DFT results

Formula; Symmetry; System; Method; Remark; WF [eV]
(110) tetragonal MgScHfFe surface; P4mm, tetragonal; 10.8 Å thick film; DFT-PBEsol; -; 3.78
manganese disulfide (MnS2); -; Mn-site Fe (FeMn) in a sheet, doped with 14.3% iron; DFT (r2SCAN); -; 6.00
purple plague (AuAl2); Fm-3m, cubic; (311) surface, 16.3 Å thick film; r2SCAN+SOC; -; 4.68
(110) tetragonal WMo2Co2 surface; I4mm, tetragonal; 10.9 Å thick film; r2SCAN+rVV10; -; 5.08
(110) monoclinic Au2CuSn4 surface; C2/m, monoclinic; 11.6 Å thick film; DFT (r2SCAN); -; 4.30
(10-10) trigonal Hf2ZrC2N surface; P-3m1, trigonal; 5.6 Å thick film; DFT (r2SCAN); -; 4.35
(10-11) rhombohedral Mo2Ru5 surface; R-3m, rhombohedral; 9.3 Å thick film; optB88-vdW; -; 4.57
(100) monoclinic La3Ni7Cu2 surface; C2/m, monoclinic; 12.3 Å thick film; DFT-PBEsol; -; 3.53
(10-10) hexagonal ScPd2Ga surface; P6_3/mmc, hexagonal; 7.4 Å thick film; DFT-PBEsol; -; 3.98
(100) CrB-type molybdenum monoboride surface; -; 6.3 Å thick film; DFT (r2SCAN); -; 4.35
Co2AlSi; -; (110) surface slab, slab thickness of about 8 Å, indexed in the ordered cell, Al atoms nearest the surface replaced with Zn; DFT-PBEsol; -; 4.92
Ti2PtNi2; -; (100) surface slab, slab thickness of about 10 Å, indexed in the ordered cell, Ni atoms nearest the surface replaced with Fe; DFT-PBEsol; -; 4.02
MgYCu2; Fm-3m; (110) surface, 7.0 Å film; DFT (r2SCAN); -; 3.19
(100) monoclinic V9Ir surface; C2/m, monoclinic; 18.0 Å thick film; hybrid DFT (HSE06); -; 3.79
(111) AuCu3-type UIr3 surface; -; 11.6 Å thick film; r2SCAN+SOC; -; 4.23
Mg3Y3AuCu2; P-62m; (10-10) surface, 19.2 Å film; hybrid DFT (HSE06); -; 3.08
(11-20) rhombohedral CaCu2Si surface; R-3m, rhombohedral; 4.1 Å thick film; DFT (r2SCAN); -; 3.78
ZrTi3Nb3; P21/m; (110) surface, 7.7 Å film; vdW-DF-cx; -; 3.11
(100) tetragonal Zr2PdZn2 surface; P4/mbm, tetragonal; 10.0 Å thick film; DFT-PBEsol; -; 3.57
(101) tetragonal CaFe2Si2 surface; I4/mmm, tetragonal; 7.2 Å thick film; DFT-PBEsol; -; 4.44
(101) tetragonal Sr3Au2Sn surface; P4/mmm, tetragonal; 7.2 Å thick film; DFT (r2SCAN); -; 3.06
La3In2; -; (010) surface slab, thickness ≈ 7 Å; DFT-PBEsol; -; 4.04
(11-20) hexagonal ScZn2 surface; P6/mmm, hexagonal; 4.3 Å thick film; DFT (LDA); -; 4.06
(11-20) rhombohedral La2Rh surface; R-3m, rhombohedral; 8.5 Å thick film; DFT-PBEsol; -; 3.01
(10-10) rhombohedral PdNiCu2 surface; R-3m, rhombohedral; 6.7 Å thick film; hybrid DFT (HSE06); doubtful; 4.58
(100) tetragonal Hf5RhSb2 surface; I4/mcm, tetragonal; 10.9 Å thick film; DFT (r2SCAN); -; 4.18
(101) tetragonal RuCo4Si5 surface; P4/mmm, tetragonal; 11.1 Å thick film; DFT (r2SCAN); doubtful; 4.75
(001) orthorhombic TaVSi surface; Pnma, orthorhombic; 7.8 Å thick film; DFT-PBEsol; -; 4.52
(001) monoclinic SrMnZrN3 surface; P2_1/m, monoclinic; 14.6 Å thick film; HISS; doubtful: this k-mesh is coarse for a metal; 2.99
(101) tetragonal Sc4RuZn surface; P4/mmm, tetragonal; 12.4 Å thick film; r2SCAN+D3(BJ); -; 2.96
Ag5Cu; -; (010) surface slab, ~8 Å slab cut parallel to {11-20} of the hexagonal parent structure, with Cd occupying the outermost Ag sites; DFT (r2SCAN); -; 3.89
(0001) rhombohedral Pt6Zn8Al surface; R-3, rhombohedral; 10.3 Å thick film; hybrid DFT (HSE06); -; 4.14